| Formula | Space group | Case | Functional | Remark | Result |
|---|---|---|---|---|---|
| zinc-blende gallium(III) arsenide | F-43m | As_Ga-C_As associate, charge +1 | r2SCAN | such values missed their lab check, which had only other elements; one k-point can split like atoms by about 0.3 eV | initial-state Ga 2p binding-energy shift from the perfect crystal (mean over 3 atoms 2.6 Å from the defect's centre) 0.37 eV; initial-state Ga 2p binding-energy shift from the perfect crystal (mean over 3 atoms 5.2 Å from the defect's centre) 0.41 eV |
| wurtzite GaN | P63mc | Li on Ga's site next to interstitial F, charge -1 | r2SCAN | such values missed their lab check, which had only other elements | initial-state Ga 2p binding-energy shift from the perfect crystal (mean over 2 atoms 3.0 Å from the defect's centre) -0.63 eV; initial-state Ga 2p binding-energy shift from the perfect crystal (one atom 3.1 Å from the defect's centre) -0.04 eV; initial-state Ga 2p binding-energy shift from the perfect crystal (one atom 3.2 Å from the defect's centre) -0.08 eV; initial-state Ga 2p binding-energy shift from the perfect crystal (one atom 3.3 Å from the defect's centre, the 3rd highest in value of 3 sorts there) -0.71 eV; initial-state Ga 2p binding-energy shift from the perfect crystal (mean over 2 atoms 3.3 Å from the defect's centre, the 2nd highest in value of 3 sorts there) -0.64 eV; initial-state Ga 2p binding-energy shift from the perfect crystal (one atom 3.3 Å from the defect's centre, the highest in value of 3 sorts there) -0.08 eV |